1. monoclinic zirconia, ruthenium incorporated on the zirconium sublattice (Ru_{Zr}), energetically preferred configuration in each charge state: DD-r²SCAN (remark: the supercell may bias an open shell's anisotropy; not checked against measurements) change in formation energy per unit tensile biaxial strain in the (001) plane for charge state -1 with the Fermi level at the valence band maximum 30 meV/%, rate of change of formation energy with axial tensile strain, stress applied along [100] only, charge -1, electron chemical potential at the valence band maximum -51 meV/%
2. B1 magnesium oxide, sodium at an interstitial site (Naᵢ): HSE06 + a hydrogenic model with r²SCAN's band mass (remark: a lower state may be missing; the host's gap may be too narrow; this method missed its lab check) trap level Et − Ev (+1/0) 6.49 eV, trap depth Ec − Et (+1/0) 0.05 eV
3. beta-silicon nitride (P6₃/m), silver incorporated on the silicon sublattice (Ag_{Si}), spin magnetic moments of 1 and 0 μB in charge states -2 and -3, respectively: HISS (remark: such values missed their lab check) reorganisation energy λ for q = -2, starting at the q = -3 equilibrium geometry 0.71 eV, SHR in charge state -2, from the geometry of charge state -3 12, ħΩ (charge -2, -2/-3 configuration coordinate) 50 meV, reorganisation energy λ for q = -3, starting at the q = -2 equilibrium geometry 0.69 eV, SHR in charge state -3, from the geometry of charge state -2 12, ħΩ (charge -3, -2/-3 configuration coordinate) 46 meV
4. a-In–Ga–Zn–O with cation ratio In:Ga:Zn = 1:1:4, Zn atom (with a share of the trapped electrons; neighbours O at 1.97, 2.05 and 2.07 Å; nearest metal Zn at 2.50 Å; 1.58 Å from the defect) at an O vacancy holding one H (charge -1; as H on metal; the missing O was bonded to 4 Zn; nearest metals Zn at 1.1 Å, Zn at 1.6 Å, Zn at 2.2 Å, Zn at 3.2 Å and Zn at 3.3 Å): DFT-r2SCAN (remark: not checked against measurements; a learned potential made the glass; metals trap two of the electrons, and in HSE06 such forms are almost never as stable as charge +1; includes a lasting rearrangement of the glass; without the cell's charged background, about 0.2 eV higher per unit of positive charge; with the core hole its sign may differ) Zn 1s binding energy shift without final-state effects, relative to the Zn average in the defect-free film 0.59 eV, initial-state contribution to the Zn 1s binding energy shift, referenced to the same atom with no defect present 0.80 eV
5. a-In–Ga–Zn–O with cation ratio In:Ga:Zn = 4:2:3, Zn atom (bonded to 4 O at 1.89 to 2.11 Å), pristine structure from quench run 5: r²SCAN with semicore states (remark: such values missed their lab check; a learned potential made the glass) electric quadrupole interaction constant C_Q(⁶⁷Zn) -22.8 MHz
6. anatase titanium dioxide, copper incorporated on the titanium sublattice (Cu_{Ti}), energetically preferred configuration in each charge state: DFT-HSE06 (remark: the supercell may bias an open shell's anisotropy; not checked against measurements) ε(-1/-2) − E_VBM at ΔV/V = -1.5% (hydrostatic) 1.741 eV, CTL (-1/-2) referenced to the valence band edge, -2% in-plane biaxial strain on (001) 1.723 eV, thermodynamic transition level ε(-1/-2) relative to the valence band maximum, uniaxial stress along [100] giving -1% strain 1.680 eV
7. α-PbO2-type TiO2 with 1 Y for Ti and 1 F for O in 16 formula units, lowest arrangement found, stress-free, space group P1: r²SCAN+rVV10 (remark: not checked against measurements; the α-PbO2-type cell's phonons weren't tested) shortest cell length 4.585 Å, middle value of the three lattice constants 4.930 Å, longest lattice parameter 5.514 Å, V/f.u. 31.16 Å3, maximum atomic displacement from ideal positions 0.34 Å
8. h-BN (P63/mmc), interstitial C: DD-RSH-CAM nearest-neighbour C–N distance, charge state +2 1.33 Å, nearest-neighbour C–N distance, charge state +1 1.40 Å, nearest-neighbour C–N distance, charge state 0 1.43 Å, nearest-neighbour C–B distance, charge state -1 1.51 Å, nearest-neighbour C–B distance, charge state -2 1.50 Å
9. bare α-quartz SiO2(0001), closed by siloxane bridges, band of the scissor of CH2 bonded to C and N (mixed with the antisymmetric deformation of CH3 bonded to C; the higher in wavenumber of 2 such; one mode per cell) at the reacting site after the step Hf(NEtMe)4 → Hf(NEtMe)3* + NEtMe*, in-plane cell area of 1.4 nm²: r²SCAN+rVV10 (remark: the product may have lower forms) band composition (share of the assigned motion) 55 %
10. a-In–Ga–Zn–O with cation ratio In:Ga:Zn = 1:3:6, O vacancy (charge +1; the missing O was bonded to 1 Ga and 3 Zn; nearest metals Zn at 1.8 Å, Ga at 1.8 Å, Zn at 2.4 Å, Zn at 2.7 Å and Zn at 3.3 Å): HSE06 on r²SCAN geometries (remark: not checked against measurements; a learned potential made the glass; this form is never the stable one in HSE06) standard deviation of the full EPR spectrum due to In, Ga and H hyperfine splittings 57.5 mT, standard deviation σ of the entire In, Ga and H hyperfine pattern in ESR after removing the nucleus with the largest contribution 3.0 mT, effective fraction of the ~150-atom cell over which the spin is delocalised (participation ratio) 0.044
11. bare NiSi (010) substrate (Pnma axes, b < a, c), C atom (bonded to 2 C and O, and to Si of the surface) of intact adsorbed acetylacetone (enol), adsorption density 0.89 nm⁻²: r²SCAN ΔSCF on r²SCAN+rVV10 geometries (remark: its lab check passed, but had no case like this; the thin slab distorts; the surface is metastable, as it has a lower form) C 1s binding energy (referenced to the Fermi level, calibrated to one measured line) 286.10 eV
12. H2 adsorbed on a free sheet of graphene, coverage 0.77 per nm², intact: RPBE-D3//r²SCAN+rVV10 adsorption energy (negative if bound) -0.07 eV
13. ZB gallium arsenide, hydrogen at an interstitial site (Hᵢ), charge +1, defect conc. 1E20 cm-3, w/o free-carrier scattering: HSE06 (partly with r²SCAN force constants) + T-matrix and Boltzmann transport (remark: the same calculation in r2SCAN missed its lab check on dopants that give free carriers; the defect's scattering is probably a little low; from a small supercell, whose images affect the defect strongly; rough, as an atom is too loosely held to be harmonic) lattice thermal conductivity suppression (1 − κL/κL,0) at room temperature 39 %, 1/κ_defective − 1/κ_pristine at room temperature 14 m K/kW
14. Si–N bond cleavage by aqueous HF₂⁻ in the silicon nitride cluster model Si(OH)F₂-NHSiH₃, 1 M etchant, 3 more waters treated explicitly, associative channel: ωB97M-V/C-PCM//B3LYP-D4 (remark: this method missed its lab check; the change with temperature is unreliable; ωB97M-V's Si-N barriers are far below those from measured etch rates) base-10 logarithm of the per-bond Eyring rate in s⁻¹ at 80 °C and an etchant concentration of 1 mol L⁻¹ 8.2
15. O-site-doped ZnO (P63mc, [I]/([I]+[O]) = 2.78%, N_I = 1.2×10²¹ cm⁻³), periodic dopants in the neutral charge state, lattice vectors of the r2SCAN-relaxed undoped host, spin-orbit effects omitted: TASK on r²SCAN geometries (remark: the same calculation in HSE06 missed its lab check) ΔEBM (pristine host, rigid-band model, equal electron density) 1.281 eV, optical effective mass of the undoped host in the rigid-band approximation at the same electron concentration 0.460 m0, unscreened plasma frequency ħω_p (rigid-band model of the undoped host, same electron density) 1.88 eV
16. surface reaction Al(N(CH₃)₂)2Br(ads) → Al(N(CH₃)₂)Br(ads) + N(CH₃)₂(ads) on γ-TiAl(110) with Al termination: optB88-vdW//rev-vdW-DF2 (remark: this method puts whole depositions too far uphill) surface reaction energy ΔE, each adsorbate in its own cell 0.13 eV
17. tetragonal (P42/nmc) ZrO₂ doped with Sn on 6.25% of the cation sites, plus uncompensated vacancies on 3.12% of the O sites, zero stress, one Zr₃₀Sn₂O₆₂ special quasirandom structure (SQS): r²SCAN+rVV10 (remark: this method missed its lab check) mean static dielectric constant at fixed strain 42.4, minimum principal static dielectric constant (clamped, constant strain) 19.7, second-largest principal static permittivity at constant strain 51.6, highest principal static relative permittivity at constant strain 55.8
18. the aqueous half-reaction [MoF3(OH)2(H2O)]⁻ + H⁺ + e⁻ ⇌ [MoF3(OH)(H2O)2]⁻: ωB97M-V/SMD//B3LYP-D4 with 12 explicit outer waters (remark: the method's mean absolute error on like measurements is 0.19 V) standard half-cell reduction potential versus SHE 0.30 V
19. a 6-atom W cluster on a free monolayer of MoS2, with one top S in 16 missing, lowest form found, unreacted with the surface: rev-vdW-DF2 (remark: the same calculation in r2SCAN+rVV10 missed its lab check; each separated part has a vacancy of its own) Eb = [n E_adatom/slab − E_cluster/slab − (n − 1) E_slab]/n 0.96 eV
20. fragmentation of adsorbed CH₂NH into CH₂ and NH adspecies on Al-terminated Al₃Ti(110): optB88-vdW//rev-vdW-DF2 (remark: the same calculation in rev-vdW-DF2 missed its lab check) ETS − EIS, with the adsorbed reactant as initial state 1.00 eV, saddle-point energy with respect to the gaseous reactant -0.64 eV
21. gas-phase electron-impact dissociative ionization e + Fe(C₂H₄)(CO)₄ → Fe(C₂H₄)(CO)₃⁺ + CO + 2e: PBE0-D3(BJ)//ωB97X-D3(BJ) (remark: not checked against measurements; the double hybrid and the other functionals disagree; a ground state's spin is unsure) thermochemical threshold at 0 K 8.33 eV
22. a-In–Ga–Zn–O with cation ratio In:Ga:Zn = 5:1:6, O atom (bonded to 3 In and 1 Zn; 3.89 Å from the defect) at an O vacancy holding one H (charge -1; as H on metal; the missing O was bonded to 1 In and 3 Zn; nearest metals Zn at 1.6 Å, Zn at 1.8 Å, In at 2.0 Å, Zn at 2.2 Å and Zn at 3.1 Å): HSE06 on r²SCAN geometries (remark: such values missed their lab check; a learned potential made the glass; it may ionize in a larger cell; metals trap two of the electrons, and in HSE06 such forms are almost never as stable as charge +1) oxygen-17 quadrupolar coupling C_Q -1.76 MHz
23. Ru(0001) (clean surface), reaction Ru(chd)(CO)3 → C9H7O3Ru* + H* (by C-H scission; Ru(chd)(CO)3 = tricarbonyl(1,3-cyclohexadiene)ruthenium) at a full inhibitor layer of acetylacetone (enol) (bound by Hacac → C5H7O2* + ½ H2; 2.5 per nm²), less one molecule per cell,, A = 1.57 nm² per cell: rev-vdW-DF2//r²SCAN+rVV10 (remark: not checked against measurements) ETS relative to the separated reactants -1.41 eV, activation barrier from the adsorbed state 1.19 eV, ΔE‡ shift of the TS level by the inhibitor (inhibited − uninhibited, best site on each) 0.99 eV, reaction energy with the products still adsorbed, referenced to the separated reactants -2.10 eV
24. gaseous RuFCl2, name: dichlorofluororuthenium: B2GP-PLYP-D3(BJ)//ωB97X-D3(BJ) (remark: an electronic state is unsure) electronic spin-state splitting E_doublet − E_quartet 0.42 eV